First-principles data

crystal, space group, method, remark, theoretical energy band gap [eV]
cubic BaNaO6TbW, "F-43m, no. 216", r2SCAN, 4f levels left out, 2.94
cubic CdDy4Rh, "F-43m, no. 216", r2SCAN, 4f levels left out, 0.00
double perovskite NdO6Sr2Ta, -, HSE06, 4f levels left out, 5.29
tetragonal AgCuHf4, "P4/mmm, no. 123", r2SCAN, -, 0.00
orthorhombic CdH4KRb, "Cmcm, no. 63", HSE06, -, 4.01
orthorhombic Au5O2Rb7, "Immm, no. 71", r2SCAN, -, 0.83
tetragonal CdClF2Tl, "P4mm, no. 99", HSE06, -, 3.66
C7H8O2S, P21/c, HSE06, -, 5.20
rhombohedral Cl6Li2ScTl, "R-3, no. 148", HSE06, -, 4.81
Ti5Ta2Al2, C2/m, r2SCAN, -, 0.00
triclinic AuS6Y3, "P-1, no. 2", HSE06, -, 1.46
TlGa2PaCl8, P2/m, HSE06, -, 2.15
monoclinic CaCu2O6Sr3, "Cm, no. 8", r2SCAN, -, 1.05
monoclinic C3Ca2Mn2, "C2/m, no. 12", HSE06, -, 0.00
LuYS3, Cmcm, r2SCAN, -, 1.06
orthorhombic Fr2NpO3, "Cmc2_1, no. 36", HSE06, -, 2.50
Ba2VF6, P21/c, HSE06, -, 3.89
CuMn(PO4)2, P1, HSE06, -, 1.11
triclinic Ca3Fe4Mo6O24, "P-1, no. 2", HSE06, -, 1.67
monoclinic In2Li3O6Pd, "C2/m, no. 12", HSE06, -, 1.91
LiNbO3-type manganese titanate, -, HSE06, -, 3.32
orthorhombic AgCl3Cs2, "Pnma, no. 62", HSE06, -, 4.56
tetragonal BaBiKO4, "I4mm, no. 107", HSE06, -, 2.43
hexagonal GePd3Si2Ti3, "P-62m, no. 189", HSE06, -, 0.00
Cs2TeI2Cl4, I4/mmm, HSE06, -, 2.20
monoclinic S3Ta2, "P2_1/m, no. 11", HSE06, -, 0.00
monoclinic K3LaNp2Te6, "C2/m, no. 12", HSE06, -, 1.50
triclinic CrO24P6W3, "P1, no. 1", HSE06, -, 1.49
rhombohedral AlCl3 (aluminum chloride), "R-3, no. 148", HSE06, -, 6.84
trigonal CDyF2Sm, "P3m1, no. 156", HSE06, 4f levels left out, 1.80
monoclinic Cl7In3Th, "Cm, no. 8", HSE06, -, 3.38
C6H4IN3, P21/c, HSE06, -, 3.67